Simulation summary

PBEsol gives Nb3KCs2O9 in P3m1 (remark: doubtful: the cell and its end members may not have kept one structure) a mixing enthalpy with respect to R3m KNbO3 and R3m CsNbO3 of 15.27 meV per atom.
r²SCAN gives Nb2KCsO6 in R3m (remark: doubtful: the cell and its end members may not have kept one structure) a mixing enthalpy with respect to R3m KNbO3 and R3m CsNbO3 of 27.03 meV per atom.